r2SCAN ΔSCF on r2SCAN+rVV10 geometries predicts that a C atom (bonded to H, 2 C and Hf; one of 10 alike) of intact adsorbed HfCp2Cl2 on pristine Co(0001) (surface coverage 1.19 nm⁻²) (remark: not checked against measurements) has an initial-state part of the C 1s shift (relative to C bonded to H, 2 C and Hf in gaseous HfCp2Cl2, after adding the adsorbate-free surface's work function) of 1.52 eV.
PBEsol ΔSCF on HSE06 geometries gives a C atom (bonded to 1 H at 1.10 Å and 3 Si at 1.86 to 1.87 Å; bonded to the added H; 1.0 Å into the 4H-SiC from the interface at the Si face (0001) of 4H-SiC) at a Si vacancy with added 3 H (charge 0; spin moment 1 μB; 3.1 Å into the 4H-SiC from the interface at the Si face (0001) of 4H-SiC) in a stack of SiO2 on the polar faces of 4H-SiC (remark: atoms' shifts narrowly missed their lab check; one small model of the interface) an initial-state part of the C 1s shift (relative to the mean line inside the 4H-SiC without the defect) of -0.13 eV and a final-state (screening) part of the C 1s shift (relative to the mean line inside the 4H-SiC without the defect) of 0.44 eV.